With RPBE on rescaled r²SCAN geometries, we obtain for a free-standing 3.02 nm thick (0001) film of MoP [P-6m2] (19 atomic layers, both faces Mo-terminated, with 5.5 N atoms/nm² adsorbed in an ordered layer on the top face) (remark: not checked against measurements) an energy of adsorption per nitrogen atom from 1/2 N2, negative when bound, neglecting zero-point vibrations of -1.57 eV.